Calculated properties

Calculations on an ordered monolayer of the thiol C12H23F3S (R-SH → RS* + H*, R = 12,12,12-trifluorododecyl, H* on a surface anion) on bare (111)-oriented Cu2O surface (1-molecule cell, 3.23 molecules/nm²) with r²SCAN+rVV10 on rev-vdW-DF2 geometries (remark: not checked against measurements; a non-stoichiometric surface may be more stable; includes a rearrangement of the surface) yield a per-molecule reaction energy ΔEr (from the uncoated surface and gaseous reactant, ΔEr < 0 favorable) of -2.83 eV. With rev-vdW-DF2, we obtain for an ordered monolayer of the carboxylic acid C9H18O2 (R-COOH → RCOO* + ½ H2, R = octyl) on bare TiN(100) (3.74 molecules per nm², 1 per cell) (remark: not checked against measurements) a per-molecule reaction energy ΔEr (from the uncoated surface and gaseous reactant, ΔEr < 0 favorable) of -2.88 eV, a SAM formation energy per area vs the unfunctionalized surface and gas-phase precursor (favorable when negative) of -10.7 eV/nm² and a work function of the bare surface of 3.20 eV. With rev-vdW-DF2, we obtain for an ordered monolayer of the phosphonic acid C4H11O3P (R-PO(OH)2 → RPO3* + H2, R = butyl) on bare Cu(100) (4.51 molecules per nm², 2 per cell) (remark: not checked against measurements) a per-molecule reaction energy ΔEr (from the uncoated surface and gaseous reactant, ΔEr < 0 favorable) of -1.23 eV, a SAM formation energy per area vs the unfunctionalized surface and gas-phase precursor (favorable when negative) of -5.6 eV/nm² and a work function of the bare surface of 4.81 eV. Calculations on an ordered monolayer of the phosphonic acid C11H23O3P (R-PO(OH)2 → RPO3H* + H*, R = undec-10-enyl, H* on a surface anion) on bare α-Al2O3(0001) (2.56 molecules per nm², 1 per cell) with r²SCAN+rVV10 on rev-vdW-DF2 geometries (remark: not checked against measurements; protons moved, so the layer isn't quite the equation's product; includes a rearrangement of the surface) yield a per-molecule reaction energy ΔEr (from the uncoated surface and gaseous reactant, ΔEr < 0 favorable) of -5.30 eV. Calculations on an ordered monolayer of the phosphonic acid C18H39O3P (R-PO(OH)2 → RPO3H* + H*, R = octadecyl, H* on a surface anion) on clean monoclinic HfO2(001) (1-molecule cell, 3.79 molecules/nm²) with rev-vdW-DF2 (remark: not checked against measurements) yield a per-molecule reaction energy ΔEr (from the uncoated surface and gaseous reactant, ΔEr < 0 favorable) of -4.87 eV and a SAM formation energy per area vs the unfunctionalized surface and gas-phase precursor (favorable when negative) of -18.5 eV/nm². With optB88-vdW on rev-vdW-DF2 geometries, we obtain for an ordered monolayer of the thiol C7H8S (R-SH → RS* + ½ H2, R = benzyl) on bare W(110) (3.54 molecules per nm², 1 per cell) (remark: not checked against measurements) a per-molecule reaction energy ΔEr (from the uncoated surface and gaseous reactant, ΔEr < 0 favorable) of -2.95 eV. With BEEF-vdW on rev-vdW-DF2 geometries, we obtain for an ordered monolayer of the phosphonic acid C4H11O3P (R-PO(OH)2 → RPO3H* + ½ H2, R = butyl) on bare (0001)-oriented cobalt surface (1-molecule cell, 4.76 molecules/nm²) (remark: not checked against measurements) a per-molecule reaction energy ΔEr (from the uncoated surface and gaseous reactant, ΔEr < 0 favorable) of -1.37 eV and a work function of the bare surface of 5.14 eV. With optB88-vdW on rev-vdW-DF2 geometries, we obtain for an ordered monolayer of the sulfonic acid C12H26O3S (R-SO3H → RSO3* + H*, R = dodecyl, H* on a surface anion) on clean (101) facet of anatase-phase TiO2 (2-molecule cell, 3.45 molecules/nm²) (remark: not checked against measurements) a per-molecule reaction energy ΔEr (from the uncoated surface and gaseous reactant, ΔEr < 0 favorable) of -3.17 eV. With rev-vdW-DF2, we obtain for an ordered monolayer of the phosphonic acid C11H25O3P (R-PO(OH)2 → RPO3H* + ½ H2, R = undecyl) on bare (0001)-oriented ruthenium surface (1-molecule cell, 3.97 molecules/nm²) (remark: not checked against measurements) a per-molecule reaction energy ΔEr (from the uncoated surface and gaseous reactant, ΔEr < 0 favorable) of -2.88 eV, a SAM formation energy per area vs the unfunctionalized surface and gas-phase precursor (favorable when negative) of -11.4 eV/nm² and a work function of the bare surface of 5.34 eV. Calculations on an ordered monolayer of the phosphonic acid C18H39O3P (R-PO(OH)2 → RPO3H* + ½ H2, R = octadecyl) on bare (110)-oriented molybdenum surface (1-molecule cell, 3.58 molecules/nm²) with optB88-vdW on rev-vdW-DF2 geometries (remark: not checked against measurements) yield a per-molecule reaction energy ΔEr (from the uncoated surface and gaseous reactant, ΔEr < 0 favorable) of -4.83 eV.